Computed values

surface reaction N2(ad) → 2 N(ad) on Rh(111) with coadsorbed NH (7.9 nm⁻²), A = 1.01 nm² / RPBE//rev-vdW-DF2 (remark: not checked against measurements) / reaction energy for separately adsorbed reactants and products 2.19 eV
α-quartz SiO2(0001) with a geminal silanol surface concentration of 9.7 × 10¹⁴ cm⁻², C atom (in C12H33HfN4; bonded to 2 H, N and C; C-N 1.45 Å, C-C 1.53 Å; one of 3 alike) of reacted Hf(NEtMe)4 (turned into C12H33HfN4 (with H from the slab, on O)), coverage = 0.70/nm2 / r²SCAN ΔSCF on r²SCAN+rVV10 geometries (remark: its lab check passed, but had no case like this; other products may be lower) / C 1s XPS binding energy referred to the vacuum level of the surface before adsorption and calibrated to a single measured peak 290.65 eV
InGaZnO4 (space group P2/m), indium on the gallium site, ordered-cation model, ground-state structure for each q / r2SCAN meta-GGA (remark: not checked against measurements) / P_min (q = 0), lowest principal value of the elastic dipole tensor Pij (P > 0 for expansion) 8.5 eV / P2 (q = 0), elastic dipole tensor eigenvalue with P1 ≤ P2 ≤ P3 (positive for expansion) 10.0 eV / largest principal value of the elastic dipole tensor in charge state 0 (positive for lattice expansion) 10.3 eV
gas-phase ligand exchange Ru(C2H5)Cp(CO)2 + AlCl3 → Ru(C2H5)Cl(CO)2 + AlCpCl2 / PW6B95-D3(BJ)//ωB97X-D3(BJ) (remark: not checked against measurements) / ΔHTS (298 K, singlet, step 1 of 2, vs. separated reactants) 34.8 kJ/mol
gas-phase reaction InCl(OH)2 → In(OH)2 + Cl / r²SCAN-D4//PBE0-D3(BJ) (remark: not checked against measurements) / bond dissociation enthalpy at 298 K 359.8 kJ/mol
amorphous GaZnO_x (Ga/Zn = 1/5), O atom (bonded to 1 Ga and 2 Zn at 1.79 to 1.91 Å), pristine structure from quench run 1 / LAK on r²SCAN geometries (remark: such values missed their lab check; a learned potential made the glass) / C_Q (e²qQ/h) of ¹⁷O 3.27 MHz
CHNH adsorbed on Si-terminated C54-TiSi2(111) / rev-vdW-DF2 / net charge of the adsorbed species by Bader analysis -1.58 e / adsorbate-induced work function change, one adsorbate per 1.36 nm² -0.26 eV / wavenumber of the stiffest harmonic adsorbate mode 3373 cm⁻¹
β-Si3N4 (space group P63/m), interstitial Ir, charge -1 / r2SCAN meta-GGA / net Bader charge of one nitrogen atom located 2.2 Å from the centre of the defect -2.16 e / net Bader charge of one nitrogen atom located 2.3 Å from the centre of the defect -2.20 e / net Bader charge of one silicon atom located 2.3 Å from the centre of the defect 3.01 e / mean Bader charge on 2 Si atoms at 2.5 Å from the defect centre 2.99 e / net Bader charge of one silicon atom located 2.7 Å from the centre of the defect 3.06 e / mean Bader charge on 2 N atoms at 2.8 Å from the defect centre -2.27 e
3C-SiC (F-43m) with P on 0.926% of the Si sites (4.5×10²⁰ cm⁻³), periodic array of neutral dopants, at the undoped r2SCAN lattice, no spin-orbit coupling / TASK on r²SCAN geometries (remark: the same calculation in HSE06 missed its lab check) / theoretical ΔEg (undoped host, same electron density, jellium background) -0.014 eV / optical effective mass m*_opt of the dopant-free host with as many extra electrons and a uniform neutralizing background 0.308 m₀ / unscreened Drude plasma energy with the dopants replaced by jellium at the same free-electron density 1.42 eV
Cu2O(100) with 5.6 bridging OH per nm² (a model of copper's native oxide), reaction O-H* + Hf(OtBu)4 → O-Hf(OtBu)3* + tBuOH (Hf(OtBu)4 = tetrakis(tert-butoxo)hafnium), 1.43 nm² cell / rev-vdW-DF2//r²SCAN+rVV10 (remark: r2SCAN+rVV10 missed its lab check on barriers; crowded by its periodic images) / apparent activation energy relative to the separated reactants -0.57 eV
NiAl (space group Pm-3m), self-supporting film (orientation (100), thickness 1.29 nm), ordered array of 6.1 oxygen adatoms per nm² on the upper face of 9 atomic layers ending in aluminum on both sides / PBEsol on rescaled r²SCAN geometries / DOS(EF) normalised by the number of atoms in the conductor 0.474 states/(eV atom)
bare Ru(0001), C atom (in C6H5S; bonded to H and 2 C) of reacted PhSH (split into C6H5S (on Ru) and H (on Ru)), coverage 0.99 per nm² / r²SCAN ΔSCF on r²SCAN+rVV10 geometries (remark: not checked against measurements; other products may be lower) / core-level C 1s binding-energy shift (relative to C bonded to H and 2 C in gaseous PhSH, 1.39 and 1.40 Å from its heavy neighbours, after adding the adsorbate-free surface's work function) -0.73 eV / initial-state part of the C 1s shift (relative to C bonded to H and 2 C in gaseous PhSH, 1.39 and 1.40 Å from its heavy neighbours, after adding the adsorbate-free surface's work function) 2.19 eV / final-state (screening) part of the C 1s shift (relative to C bonded to H and 2 C in gaseous PhSH, 1.39 and 1.40 Å from its heavy neighbours, after adding the adsorbate-free surface's work function) -2.92 eV
zircon-type HfSiO4, vacant oxygen site, spin state with total moment 0 μB for defect charge -2 and 1 μB for defect charge -3 / HSE06 hybrid DFT (remark: the spin is unsure) / mass-weighted displacement ΔQ between charge states -2 and -3 1.84 amu^½ Å / largest atomic displacement between the -2 and -3 charge states 0.12 Å
MoBr* + H* → Mo* + HBr* on Mo(111) / r²SCAN+rVV10//rev-vdW-DF2 (remark: the same calculation in rev-vdW-DF2 missed its lab check; probably too high; no saddle, and the path may rise further; the top lies below the separated reactants or products) / barrier along the proposed path, relative to the separately adsorbed reactants 2.49 eV
a-Al2O3 (7.2 OH/nm²), reaction C6H5S* + H* → PhSH at a full inhibitor layer of benzenethiol (bound by PhSH + OH* → C6H5S* + H2O; 2.7 per nm²), supercell area of 1.11 nm² / transition-state theory on ωB97M-V//r²SCAN+rVV10 (remark: r2SCAN+rVV10 missed its lab check on layers' densities and losses; one patch of a glass that a learned potential made; other bonds change too; the loss may only thin the layer; the reference surface relaxed to a lower form; the slab has a lower form) / log10 of the site-normalized net reaction rate in s⁻¹ at 150 °C, with competing channels neglected 8.3 / log10 of the site-normalized net reaction rate in s⁻¹ at 250 °C, with competing channels neglected 9.8 / log10 of the site-normalized net reaction rate in s⁻¹ at 350 °C, with competing channels neglected 10.5 / log10 of the site-normalized net reaction rate in s⁻¹ at 450 °C, with competing channels neglected 10.9
adsorbed SiCl4 on a bare monoclinic ZrO2 (-111) surface, non-dissociative adsorption, θ = 0.75 nm⁻² / RPA@PBEsol//r²SCAN+rVV10 (remark: not checked against measurements; at best metastable, as a reacted form is lower in r2SCAN+rVV10) / adsorption energy (negative if bound) -1.45 eV
the aqueous oxidation of the Si-Si bond of Si(OH)3-SiH3 (a cluster model of silicon) by peracetic acid, 3 further explicit waters, etchant at 1 mol/L, multistep oxidation / DLPNO-CCSD(T)/CBS//B3LYP-D4 plus ωB97M-V/SMD solvation (remark: this method missed its lab check) / Gibbs free energy barrier at 25 °C (largest rise from the reactants or any preceding minimum) 94.6 kJ/mol / lg(k/s⁻¹) per bond from Eyring theory at 25 °C and c(etchant) = 1 mol/L -3.8
N-doped amorphous In-Zn-O (one N_O, In:Zn = 2:1), original O-site coordination: 1 Zn + 3 In at 1.98, 2.12, 2.12 and 2.59 Å, respectively / DD-PBE0 (remark: a learned potential made the glass; not checked against measurements, and a related check on crystals missed; a single hole may be bound too weakly; one site in one model) / effective correlation energy U_eff -0.09 eV
amorphous InZnO_x (In/Zn = 1/3), Zn atom (bonded to 4 O; 3.60 Å from the defect) at an O vacancy holding one H (charge +1; as H on metal; the missing O was bonded to 2 In and 1 Zn; nearest metals Zn at 1.8 Å, In at 2.1 Å, Zn at 2.7 Å, In at 2.7 Å and Zn at 2.9 Å) / HSE06 on r²SCAN geometries (remark: such values missed their lab check; a learned potential made the glass; includes a lasting rearrangement of the glass) / C_Q (e²qQ/h) of ⁶⁷Zn -15.0 MHz
gas-phase dissociative electron attachment e⁻ + SiEtCl3 → SiCl3 + C2H5⁻ / PBE0-D3(BJ)//ωB97X-D3(BJ) (remark: not checked against measurements) / thermochemical reaction threshold ΔE(0 K) 4.08 eV
B on the Si site at the (101) twin boundary in MnP-type NiSi, one solute per 1.01 nm² of boundary area / RPBE (remark: not checked against measurements) / energy of the solute at its most stable segregation site minus that on a substitutional site in bulk NiSi -0.17 eV
the gas-phase ion-pair formation e⁻ + Cr(OH) → Cr⁺ + OH⁻ + e⁻ / CCSD(T)//ωB97X-D3(BJ) (remark: not checked against measurements) / thermochemical reaction threshold ΔE(0 K) 8.76 eV
amorphous InGaO_x (In/Ga = 3/1), In atom (bonded to 5 O; 2.65 Å from the defect) at interstitial H (charge -1; as a hydroxyl; nearest metals In at 2.6 Å, In at 2.6 Å, In at 3.2 Å, Ga at 3.2 Å and In at 3.3 Å) / LAK on r²SCAN geometries (remark: such values missed their lab check, which had only other elements; a learned potential made the glass; it may ionize in a larger cell; metals trap two of the electrons, and in HSE06 such forms are almost never as stable as charge +1) / ¹¹⁵In nuclear quadrupole coupling constant (C_Q) 170 MHz
isolated system of one neutral nitrogen atom and one neutral molybdenum atom, different orbitals for different spins, lowest state found / scalar-relativistic r²SCAN (remark: spin-contaminated, so the true ground state's may differ) / excess of α over β electrons at an interatomic distance of 0.7 Å 1
hydrogen-containing amorphous carbon (36 at.% H, cell formula C96H54), one Cl2 molecule, deepest energy well in a single cell, centered 1.14 Å from the closest atom of the undisturbed matrix, with a closest contact of 2.44 Å between Cl and H / PBE0-D3(BJ) on r²SCAN+rVV10 geometries (remark: not checked against measurements; the glass is a bond-switching model; for the intact gas, which may also react with the glass) / insertion energy (from the gas phase, negative when bound) 1.73 eV
hydroxylated (-111) face of monoclinic-phase HfO2 with singly coordinated OH at 2.3 nm⁻² and bridging OH at 2.3 nm⁻², band of the torsion of OH bonded to Hf (one mode per cell) at the reacting site before the step O-H* + ZnEt2 → O-ZnEt* + C2H6, simulation cell of 1.3 nm² / DFT (PBEsol) (remark: not checked against measurements) / IR band intensity per simulation cell (electric field along the surface normal) 38 km/mol
Ti (space group P63/mmc), N interstitial at the (0001) I2 stacking fault / RPBE on r²SCAN geometries (remark: not checked against measurements) / defect–fault interaction energy at the energetically preferred fault site, negative if attractive -0.085 eV
Hf0.5Zr0.5O2 (Pca2₁) doped with Ge at 3.12% of the cation sublattice, stress-free, one Zr16Hf15GeO64 SQS, homogeneous ferroelectric reversal, oxygen shifting across the cation planes via the Pbcm phase / r²SCAN+rVV10 / volume per cation at the transition state 32.50 Å³ / theoretical energy gap (at the transition state) 4.18 eV
rhodium adatom on iridium (100) / transition-state theory on r²SCAN+rVV10 (remark: this method missed its lab check on barriers; the prefactor is assumed, and may be tenfold off) / adatom-surface atom exchange rate per path at 25 °C 2.1e-06 s⁻¹ / adatom-surface atom exchange rate per path at 100 °C 0.0091 s⁻¹ / adatom-surface atom exchange rate per path at 250 °C 130 s⁻¹ / adatom-surface atom exchange rate per path at 400 °C 26000 s⁻¹
gas-phase dissociative ionization e⁻ + AlMe3 → AlMe2⁺ + CH3 + 2 e⁻ / CCSD(T)//ωB97X-D3(BJ) (remark: not checked against measurements) / thermochemical reaction threshold ΔE(0 K) 9.71 eV
wurtzite GaN, vacant gallium site, charge -1, spin 1, about Cs symmetry, nucleus: Ga with 4 N at 1.86 to 1.97 Å, 3.87 Å from the atom with the most spin / HSE06 hybrid DFT (remark: the isotropic part lacks core polarization) / A_iso(⁶⁹Ga) -6.83 MHz / ⁶⁹Ga anisotropic hyperfine parameter b (A∥ = a + 2b) 0.19 MHz
diffusion of the Al vacancy along the coincidence interface of NiAl(110) with Ru(0001), surface cell ratio 8:15, misorientation 30°, Ru strain ε1 = -0.2%, ε2 = -2.2% / DFT (PBEsol) (remark: the same calculation in r2SCAN missed its lab check; an idealized interface) / Em along [001] 1.54 eV / Em along [1-10] 1.77 eV / lowest-direction migration energy relative to bulk -0.37 eV / migration barrier in the easiest direction minus the bulk's, plus the segregation energy -0.78 eV